RPBE//rev-vdW-DF2 run on HCOO/Rh(111) (methylcyclopentadienyl precoverage 1.9 nm⁻²), supercell area of 1.57 nm² (remark: the same calculation in rev-vdW-DF2 missed its lab check on clean surfaces) finished: ΔE_f (vs. H2O(g), CH4(g), H2(g)) = 2.04 eV
RPBE//rev-vdW-DF2 run on CF3CO on Ir(111) with 5.8 preadsorbed O atoms per nm², supercell area of 1.03 nm² (remark: the same calculation in rev-vdW-DF2 missed its lab check on clean surfaces) finished: formation energy w.r.t. H2O(g) + CH4(g) + HF(g) + H2(g) = 5.29 eV, change in E_ads with respect to the pristine surface (positive = less strongly bound) = 0.32 eV